Computed values

Zn3CdTeSe3 (R3m)
functional: DFT (r2SCAN)
formation energy: -0.73 eV/atom